Calculated properties

DFT (PBEsol) gives BaCaSn2O6 (Fm-3m, No. 225) (at the lattice parameters of BaCaTi2O6) a bulk modulus K of 267 GPa. MACE-MPA-0 (machine-learned potential) predicts that Ba2SrZr3O9 (Cmmm, No. 65) has a volume per atom of 15.2 Å^3/atom. DFT (PBEsol) gives a sheet of BiSbSeTe2 (-1.5% biaxial strain in its plane) an elastic strain energy of 3.992 meV/atom and a mean in-plane stress (σ_xx + σ_yy)/2 (negative in compression) of -1.296 N/m. DFT (PBEsol) predicts that TaNbCN (P-6) has a ΔH_f of -0.79 eV per atom.